Simulation summary

crystal	symmetry	case	method	result
Al1 Hf1 Ni1 Pd1	P-3m1, no. 164	-	DFT (PBEsol)	DOS near E_F (about ±0.2 eV) 0.552 states/eV per atom; Hill shear modulus 62.88 GPa; Hill-averaged Young's modulus 167.7 GPa; elastic stiffness constant C11 260.1 GPa; elastic stiffness constant C12 131.9 GPa; elastic stiffness constant C13 116.5 GPa
Al1 Ni4 Zr5	P4/m, no. 83	point defect Nb_Zr (4-fold site), 1 in every 15 substituted	DFT (PBEsol)	energy of substitution 0.68 eV